Simulation summary

loss of O⁺ from gas-phase Si(O)HBr⁺ leaving neutral SiHBr was studied in ωB97M-V//ωB97X-D3(BJ) (remark: not checked against measurements; the ion is at best metastable), where its 0 K dissociation energy equals 9.26 eV.

the gas-phase dissociation SiH(OMe)2⁺ → Si(OMe)2 + H⁺ was studied in ωB97M-V//ωB97X-D3(BJ) (remark: not checked against measurements), where its 0 K dissociation energy equals 8.77 eV.

the gas-phase dissociation Fe(C4H6)(CO)3⁻ (rearranged) → Fe(CO)3⁻ + 1,3-C4H6 (ligand: butadiene) was studied in ωB97M-V//ωB97X-D3(BJ) (remark: not checked against measurements; the double hybrid and the other functionals disagree; a ground state's spin is unsure), where its 0 K dissociation energy equals 1.63 eV.

Within ωB97M-V//ωB97X-D3(BJ), the gas-phase dissociation Zr(NEtMe)2⁻ → Zr(NEtMe) + NEtMe⁻ (remark: not checked against measurements; a ground state's spin is unsure) is found to have a 0 K dissociation energy of 3.57 eV.